crystal, space group, system, functional, result
LaCuSn, P63/mmc, "neutral Sn vacancy, Sn-rich", r²SCAN, ΔE_f without atomic relaxation 3.43 eV
orthorhombic CoCeKSe₃, #63, -, r2SCAN+rVV10, avg. Bader vol. (K) 21.5 Å^3; avg. Bader vol. (Ce) 20.0 Å^3; avg. Bader vol. (Co) 14.5 Å^3; avg. Bader vol. (Se) 36.2 Å^3
orthorhombic CoSc₂P, #38, -, r²SCAN, mean spins by Hirshfeld partitioning (Co) 1.14 μB
monoclinic AlZn₆AuBa₂, #12, -, r²SCAN, unsigned quadrupole coupling constant (QCC) of Au 156 MHz; highest ν_NQR(Au) 86.3 MHz